crystal	space group	case	method	distance from the Pd atom to its nearest neighbour, O (charge +4) [Å]	distance from the Pd atom to its nearest neighbour, O (charge +3) [Å]	distance from the Pd atom to its nearest neighbour, O (charge +2) [Å]	distance from the Pd atom to its nearest neighbour, O (charge +1) [Å]	distance from the Pd atom to its nearest neighbour, O (charge 0) [Å]
Aurivillius-phase SrBi2Ta2O9	Cmc21	interstitial Pd	hybrid DFT (HSE06)	1.99	2.00	1.99	2.15	2.16